Simulation summary

- Ga4Ni5Mn in P4/mmm: SOGGA volume 11.7 Å³/atom